Computed values

r²SCAN molecular dynamics gives the recoil ejection of SiCl from the surface of Si0.5Ge0.5(100)-(2×1) with one H on each dimer atom, then H replaced by Cl at 4.9 per nm² (7.965 eV of recoil energy imparted along the outward normal to the entire SiCl moiety, attached via 3 Si–Ge bonds with its Si lying 2.03 Å beneath the topmost atom, 1.22 nm² simulation cell, 0 K, single run) a change in potential energy ΔU at t = 12.22 fs of 1.08 eV, a change in potential energy ΔU at t = 23.82 fs of 2.71 eV, a change in potential energy ΔU at t = 36.7 fs of 4.13 eV, a change in potential energy ΔU at t = 54.3 fs of 4.94 eV, a change in potential energy ΔU at t = 74.1 fs of 4.96 eV and a change in potential energy ΔU at t = 96.1 fs of 5.41 eV. r²SCAN molecular dynamics gives the recoil ejection of HfF from the surface of a-HfO2 with each replaced O exchanged for 2 F, 7.5 per nm², starting from the bare surface (8.571 eV of recoil energy imparted along the outward normal to the entire HfF moiety, attached via 6 Hf–F bonds with its Hf lying 1.82 Å beneath the topmost atom, 1.19 nm² simulation cell, 0 K, single run) (remark: may be off, as the trajectory didn't conserve energy well; a learned potential made the glass) a change in potential energy ΔU at t = 20.04 fs of 1.31 eV, a change in potential energy ΔU at t = 41.04 fs of 3.06 eV, a change in potential energy ΔU at t = 69.59 fs of 4.30 eV, a change in potential energy ΔU at t = 119.34 fs of 5.58 eV, a change in potential energy ΔU at t = 179.34 fs of 5.70 eV and a change in potential energy ΔU at t = 248.34 fs of 6.21 eV.